| crystal | space group | system | method | remark | result |
|---|---|---|---|---|---|
| InAl5PAs5 | Cm, no. 8 | - | GFN1-xTB (tight binding) | - | θ_D^el 291.2 K |
| Ta3Ru4Al | P4/mmm, no. 123 | (110) facet, 10.8 Å slab | HSE06 | doubtful: it includes the strain energy of another functional's geometry | surface energy γ 2.52 J/m² |
| VRh | P4/mmm | (110) surface, 21.0 Å film | HISS | - | work function Φ 4.62 eV |
| BaPtPd2Ga4 | R-3m, no. 166 | aluminum incorporated on the gallium sublattice (Al_Ga) (13-fold site), 1 of 16 replaced | GAM | doubtful: it includes the strain energy of another functional's geometry | substitution energy 0.08 eV |